{"formula": "otherwise hydrogen-terminated 4H-SiC(0001) surface with steps one bilayer high", "case": "reaction C2H2(g) → C2H2* (addition to dangling bonds; one C atom bonds to each site) at two neighbouring atoms of a step's edge (bare C and bare C), lateral cell area of 2.62 nm²", "xc": "rev-vdW-DF2//r²SCAN+rVV10", "remark": "not checked against measurements", "adsorption energy prior to reaction, negative for binding [eV]": -0.20, "reaction energy ΔE, separated reactants → product [eV]": -4.17}
{"formula": "amorphous InGaZnO_x (In/Ga/Zn molar ratio 10/1/1)", "case": "O atom (bonded to 4 In; 3.84 Å from the defect) at interstitial H (charge +1; as a hydroxyl; nearest metals In at 2.6 Å, In at 2.7 Å, In at 2.7 Å, Ga at 2.9 Å and In at 3.0 Å)", "xc": "HSE06 on r²SCAN geometries", "remark": "such values missed their lab check; a learned potential made the glass", "¹⁷O C_Q [MHz]": 2.17}